Mg₄Pd₄GeSb₃ (P4̄3m, cubic) / r2SCAN+rVV10 / G: 33 GPa / modulus of elasticity in tension: 90 GPa
La3SnO6 (R-3) / r²SCAN / G: 38 GPa / modulus of elasticity in tension: 103 GPa
TiFe₄Co₂Al₂Si₃ (P3̄m1, trigonal) / r²SCAN / G: 160 GPa / modulus of elasticity in tension: 394 GPa
CsSnBi (Pnma) / r²SCAN / G: 4 GPa / modulus of elasticity in tension: 11 GPa
Li₂CaSn₂Te₄ (R3̄m, rhombohedral) / r2SCAN+rVV10 / G: 22 GPa / modulus of elasticity in tension: 55 GPa
Re₂SiO₆ (P3̄1m, trigonal) / GGA-PBEsol / G: 205 GPa / modulus of elasticity in tension: 508 GPa
SrTeO₃ (Pbca, orthorhombic) / r²SCAN / G: 17 GPa / modulus of elasticity in tension: 44 GPa
LiAlSnS₄ (I4̄, tetragonal) / r2SCAN+rVV10 / G: 18 GPa / modulus of elasticity in tension: 45 GPa
NbON (Pbca, orthorhombic) / r2SCAN+rVV10 / G: 130 GPa / modulus of elasticity in tension: 339 GPa
LiAgCdSnSe4 (I-4) / r²SCAN / G: 14 GPa / modulus of elasticity in tension: 37 GPa
SrPbO₂ (P2₁/m, monoclinic) / r2SCAN+rVV10 / G: 19 GPa / modulus of elasticity in tension: 48 GPa
CuV2O6 (P-1) / r2SCAN+U / G: 28 GPa / modulus of elasticity in tension: 68 GPa